| Compound | Symmetry | Case | Method | Remark | Result |
|---|---|---|---|---|---|
| TiOsCoGa | F-43m | - | SevenNet-0 (machine-learned potential) | - | wavenumber of the lowest-lying optical phonon at the Brillouin zone centre (negative if imaginary) 85.46 1/cm |
| orthorhombic Cu3Ge | - | biaxial ε∥ = +1%, (010) plane | PET-OMAD-S (machine-learned potential) | - | wavenumber of the lowest-lying optical phonon at the Brillouin zone centre (negative if imaginary) 83.49 1/cm |
| CsRb2KH4 | Cmmm | - | r²SCAN | - | wavenumber of the lowest-lying optical phonon at the Brillouin zone centre (negative if imaginary) 40.91 1/cm |
| WC-type NW | - | sheared by +1.8% between the [1-100] and [11-20] axes | PBEsol | - | wavenumber of the lowest-lying optical phonon at the Brillouin zone centre (negative if imaginary) 470.1 1/cm |
| WRu3Si4 | R3 | +0.75% shear strain between [11-20] and [1-100] | r²SCAN | - | wavenumber of the lowest-lying optical phonon at the Brillouin zone centre (negative if imaginary) 139.1 1/cm |
| NiAs-type AlAs | - | - | AM05 | - | wavenumber of the lowest-lying optical phonon at the Brillouin zone centre (negative if imaginary) 159.8 1/cm |
| tetragonal CdPtW | No. 129 | biaxial ε∥ = -3%, (001) plane | PBEsol | - | wavenumber of the lowest-lying optical phonon at the Brillouin zone centre (negative if imaginary) 35.25 1/cm |
| moncheite (PtTe2) | - | -0.5% [11-20] uniaxial strain | PET-OMat-S (machine-learned potential) | - | wavenumber of the lowest-lying optical phonon at the Brillouin zone centre (negative if imaginary) 109.2 1/cm |
| orthorhombic Co4NbTa4W2Zr | No. 38 | biaxial ε∥ = +0.75%, (001) plane | PBEsol | - | wavenumber of the lowest-lying optical phonon at the Brillouin zone centre (negative if imaginary) 83.80 1/cm |
| hexagonal CuInLa2Si2 | No. 187 | - | PBEsol | - | wavenumber of the lowest-lying optical phonon at the Brillouin zone centre (negative if imaginary) -95.82 1/cm |
| B2NSb | I-42d | - | r²SCAN | - | wavenumber of the lowest-lying optical phonon at the Brillouin zone centre (negative if imaginary) 192.1 1/cm; direction-averaged lattice contribution to the thermal conductivity at room temperature 22.10 W/m-K; κL perpendicular to c at room temperature 22.31 W/m-K; mean phonon thermal conductivity κph at room temperature, excluding phonon-isotope scattering 22.66 W/m-K |
| orthorhombic AgSnZnZr | No. 47 | - | PET-MAD-S 1.6 (machine-learned potential) | - | wavenumber of the lowest-lying optical phonon at the Brillouin zone centre (negative if imaginary) 88.90 1/cm |
| hexagonal C2GaNiTi4 | No. 187 | - | PBEsol | - | wavenumber of the lowest-lying optical phonon at the Brillouin zone centre (negative if imaginary) 86.79 1/cm |
| rhombohedral CGaOY | No. 166 | with the lattice vectors of ScGaCO | HSE06 | - | wavenumber of the lowest-lying optical phonon at the Brillouin zone centre (negative if imaginary) 86.25 1/cm |
| rock-salt GaN | No. 225 | biaxial ε∥ = -3%, (111) plane | LDA | doubtful: the pseudopotential, basis or grid may have caused an error | wavenumber of the lowest-lying optical phonon at the Brillouin zone centre (negative if imaginary) 379.9 1/cm |
| rhombohedral AlInPSb | No. 160 | - | r²SCAN | - | wavenumber of the lowest-lying optical phonon at the Brillouin zone centre (negative if imaginary) 36.82 1/cm |